r2SCAN+rVV10 run on C₄H₁₀ONBr (P2₁/c, No. 14) finished: magnetic moment per atom = 0.00 μB/atom